DFT results

We ran HSE06 hybrid DFT on V_O near the SiO₂/4H-SiC(11̄00) interface (5.5 Å deep in the a-SiO₂ layer measured from interface 2, bonded to 2 Si) (remark: one site in one model) and found that its net spin magnetic moment in charge state +1 is 1 Bohr magnetons, its closest Si–Si distance across the vacancy at charge +1 is 3.96 angstrom and its maximum Hirshfeld spin moment on a single atom (Si), charge state +1 is 0.61 Bohr magnetons.

When a single S atom on a freestanding h-BN monolayer with one N vacancy (penetration transition state, optimized defect has two distinct faces, one denoted upper) is calculated with HSE06-D3(BJ) on r2SCAN+rVV10 geometries, the net magnetic moment is 1 Bohr magnetons and the computed E_gap(Γ) for a sheet supercell of 71 atoms is 2.08 eV.

When near-interface H interstitial in GeO₂/Ge(001) (on the a-GeO₂ side, 3.7 Å from interface 1, bonds to O: 1 at charge +1, 1 at charge -1) is calculated with HSE06 hybrid DFT (remark: one site in one model; the H stays a proton, with its electrons on the stack's own atoms), the net spin magnetic moment in charge state 0 is 1 Bohr magnetons, the H–O bond length, the shortest bond of the H atom, in charge state 0 is 0.976 angstrom, the intrinsic atomic orbital (IAO) partial charge of H in charge state 0 is 0.39 e and the maximum Hirshfeld spin moment on a single atom (Ge), charge state 0 is 0.49 Bohr magnetons.

We ran HSE06 hybrid DFT on a Si dangling bond (backed by two N and one O) with added OH near the interface of Si4O5N2 on Si(001) (at a depth of 1.9 Å in amorphous Si₄O₅N₂ from interface 1) (remark: one site in one model) and found that its net spin magnetic moment in charge state 0 is 0.00 Bohr magnetons.

We ran HSE06 hybrid DFT on missing O atom with 2 H atoms added, near the boundary of amorphous Al₂O₃ on amorphous InGaZnO₄ (at a depth of 1.5 Å in amorphous InGaZnO₄ from interface 1) (remark: one site in one model; the passivant doesn't stay bonded at the defect) and found that its net spin magnetic moment in charge state +4 is 0.00 Bohr magnetons.

We ran r2SCAN+rVV10 on free-standing graphene with a divacancy whose 4 rim atoms are replaced by N (in a periodic sheet of 70 atoms) and found that its net magnetic moment is 0.00 Bohr magnetons, its radius of the widest straight channel through the sheet (to the nuclei) is 1.91 Å, its out-of-plane buckling is 0.31 Å and its largest displacement of an atom as the defect relaxes is 0.17 Å.

We ran HSE06 hybrid DFT on near-interface V_O, SiO₂ on Si-strained Si₀.₇₅Ge₀.₂₅(001) (2.1 Å deep in the a-SiO₂ layer measured from interface 2, bonded to 2 Si) (remark: one site in one model) and found that its net spin magnetic moment in charge state +1 is 1 Bohr magnetons, its closest Si–Si distance across the vacancy at charge +1 is 5.16 angstrom and its maximum Hirshfeld spin moment on a single atom (Si), charge state +1 is 0.69 Bohr magnetons.

When near-interfacial V_O defect with one H atom added, a-Al₂O₃ on a-InGa₃Zn₂O₈ (at a depth of 4.9 Å in amorphous InGa₃Zn₂O₈ from interface 1) is calculated with HSE06 hybrid DFT (remark: one site in one model; the passivant doesn't stay bonded at the defect; its depth differs with its charge), the net spin magnetic moment in charge state +3 is 0.00 Bohr magnetons, the H–O bond length, the shortest bond of the H atom, in charge state +3 is 1.007 angstrom and the intrinsic atomic orbital (IAO) partial charge of H in charge state +3 is 0.35 e.

We ran HSE06 hybrid DFT on an adatom of P on free-standing monolayer phosphorene (remark: such sites, shapes and spins missed their lab check) and found that its μ_spin, net, at charge +1 is 0.0 Bohr magnetons, its μ_spin, net, at charge 0 is 1 Bohr magnetons and its μ_spin, net, at charge -1 is 0.0 Bohr magnetons.

We ran HSE06 hybrid DFT on interstitial O near the interface of HfO2/SiO2 on Si(001) (0.6 Å into the Si from interface 1, the upper (001) face of Si against SiO2, bonded to 2 Si at charge 0, bonded to 2 Si at charge -2) (remark: one site in one model) and found that its net spin magnetic moment in charge state 0 is 0.00 Bohr magnetons, its O–Si bond length, the shortest bond of the O atom, in charge state 0 is 1.615 angstrom and its intrinsic atomic orbital (IAO) partial charge of O in charge state 0 is -0.90 e.

We ran HSE06 hybrid DFT on substitutional W on the Mo site next to S vacancy in freestanding 2H-MoS₂ monolayer (remark: such sites, shapes and spins missed their lab check) and found that its μ_spin, net, at charge -1 is 1 Bohr magnetons, its nearest-neighbor W–S distance in charge state -1 is 2.36 angstrom and its Bader charge on W (q = -1) is 1.28 e.

When Pt-substitutional Se in freestanding ML 1T-PtSe₂ is calculated with HSE06 hybrid DFT (remark: such sites, shapes and spins missed their lab check), the μ_spin, net, at charge +1 is 1 Bohr magnetons and the μ_spin, net, at charge 0 is 0.0 Bohr magnetons.